We ran DD-PBE0 on HSE06 geometries on a substitutional Mg impurity at the Hf site complexed with a substitutional Nb impurity at the Hf site (MgHf–NbHf) in baddeleyite-type HfO<sub>2</sub> (charge 0, spin 1/2, about C1 symmetry, nucleus: Hf with 7 O at 2.03 to 2.23 Å, 2.17 Å from the atom with the most spin) (remark: this charge is never the stable one) and found that its Voronoi atomic spin population ρ is -0.011 electrons.